CoCrF6 (space group P-1) was studied in r2SCAN+U shifted to the HSE06 gap, where its n (λ = 589 nm, E at 37° to b) equals 1.88, its refractive index at 589 nm in a direction 23° from the a axis equals 1.95 and its RI at 589 nm (28° from the c axis) equals 2.01.